In2GaN2As [P3m1] was studied in GGA-PBE, where its lattice constant a equals 3.704 Å, its lattice constant c equals 18.54 Å, its density equals 6.066 g/cm³, its mean distance to the nearest neighbour equals 2.203 Å, its shortest distance from Ga to its first shell of neighbours equals 1.952 Å and its longest distance from Ga to its first shell of neighbours equals 2.200 Å. HfSSe [P3m1] was studied in GW (G0W0 from PBE), where its calculated band gap equals 1.3 eV.